First-principles data

N on O's site near the interface of SiO2 on Si(001), 0.5 Å into the amorphous SiO2 from interface 2, at a site bonded to 2 Si; TASK (remark: one site in one model; one charge is only metastable; the same calculation in HSE06 missed its lab check); Fermi energy relative to the Si VBM at which charge states 0 and -1 are equally stable -0.05 eV
interstitial H near the interface of Si2N2O on Si(001), 4.5 Å into the amorphous Si2N2O from interface 2, bonded to 1 N at charge +1, bonded to 1 N at charge -1; TASK (remark: one site in one model; one charge is only metastable; its depth differs with its charge; the same calculation in HSE06 missed its lab check); Fermi energy relative to the Si VBM at which charge states +1 and 0 are equally stable 3.93 eV
P_Si + H near the Si$_{3}$N$_{4}$/Si(001) interface, 1.2 Å into the Si from interface 1; r²SCAN (remark: one site in one model; one charge is only metastable; the same calculation in HSE06 missed its lab check); Fermi energy relative to the Si VBM at which charge states +2 and 0 are equally stable -0.04 eV; Fermi energy relative to the Si VBM at which charge states +1 and 0 are equally stable -0.24 eV
V_Si near the interface of Si$_{0.5}$Ge$_{0.5}$ grown pseudomorphically on Si(001), 7.5 Å into the Si from interface 1, at a site bonded to 4 Si; HSE06 (remark: one site in one model; one charge is only metastable; this method missed its lab check); Fermi energy relative to the Si VBM at which charge states +1 and 0 are equally stable 0.15 eV; depth of the (+1/0) transition level below the Si conduction band edge 0.98 eV
O vacancy near the interface of HfO2/SiO2 on Si(001) (model 2), 3.7 Å into the amorphous HfO2 from interface 3, the second interface of SiO2 with HfO2, at a site bonded to 3 Hf; TASK (remark: one site in one model; a metastable level in HSE06; the same calculation in HSE06 missed its lab check); Fermi energy relative to the Si VBM at which charge states +1 and 0 are equally stable 0.92 eV
an O vacancy with added H near the interface of HfO2 on Si(001), 6.5 Å into the amorphous HfO2 from interface 1, the upper (001) face of Si against HfO2; TASK (remark: one site in one model; a metastable level in HSE06; the passivant doesn't stay bonded at the defect; an unsure charge correction; its depth differs with its charge; the same calculation in HSE06 missed its lab check); Fermi energy relative to the Si VBM at which charge states +3 and +2 are equally stable 0.62 eV
vacant O site near the interface of the Hf$_{0.5}$Zr$_{0.5}$O$_{2}$/SiO$_{2}$ stack on the (001) face of Si, 0.1 Å into the amorphous Hf0.5Zr0.5O2 from interface 2, the first interface of SiO2 with Hf0.5Zr0.5O2; HISS (remark: one site in one model; one charge is only metastable; the glass itself may hold the carrier; the defect moves or rebonds away from this site; includes a wider rearrangement of the stack; a lower structure may be missing; the same calculation in HSE06 missed its lab check); Fermi energy relative to the Si VBM at which charge states +2 and +1 are equally stable 1.47 eV
H_i near the interfaces of ZrO$_{2}$ with a SiO$_{2}$ interlayer on Si(001), 0.7 Å into the amorphous SiO2 from interface 1, the upper (001) face of Si against SiO2, bonded to 2 Si at charge +1, bonded to 1 Zr at charge -1; TASK (remark: one site in one model; a metastable level in HSE06; its rebonding leaves an atom further out short of a bond; its depth differs with its charge; the same calculation in HSE06 missed its lab check); Fermi energy relative to the Si VBM at which charge states +1 and 0 are equally stable 0.82 eV
near-interface V_Si decorated with H at the Si$_{4}$O$_{5}$N$_{2}$–Si(001) interface, 3.4 Å into the Si from interface 1; TASK (remark: one site in one model; one charge is only metastable; the same calculation in HSE06 missed its lab check); Fermi energy relative to the Si VBM at which charge states +1 and 0 are equally stable -0.16 eV; Fermi energy relative to the Si VBM at which charge states -1 and -2 are equally stable 1.20 eV